Computed values

TiSn₂GeO₈ [Cmm2]
functional: r2SCAN
average electron effective mass: 1.06 m_e

BeSc₂P₂S [P6̄m2]
functional: rSCAN
average electron effective mass: 0.65 m_e

KPbCl3 [Pm-3m]
functional: SCAN
average electron effective mass: 0.27 m_e

BaCaF₂Cl₂ [P4mm]
functional: PW91
average electron effective mass: 0.58 m_e